First-principles data

According to r2SCAN, the (0001) surface of Zr2NbCdB4 (space group P-6m2) has a surface energy of 1.39 J/m².
At the r2SCAN level, a (31-42)-oriented surface of La9Ce3N13 (lanthanum cerium nitride) (space group R3, no. 146) shows a surface energy of 0.73 J/m².